Computed values

Crystal  Symmetry  Case  Theory  Remark  Ionization potential (IP) [eV]
CoC$_{4}$N$_{2}$H$_{4}$Cl$_{2}$  -  C-site As in a sheet, 1-in-8 replacement  r2SCAN+rVV10  doubtful  5.01
Cs2MgI4  I4/mmm  (100) surface, 11.6 Å film  TASK  -  5.38
trigonal LaLuO$_{3}$ (lanthanum lutetium oxide)  P3m1, trigonal  (11$\bar{2}$0) surface plane, t$_{film}$ = 7.5 Å  DFT-PBEsol  -  4.20
orthorhombic lead tin sulfide Pb$_{2}$SnS$_{3}$(110)  Pmmn, orthorhombic  t$_{film}$ = 11.7 Å  DFT (r2SCAN)  -  4.72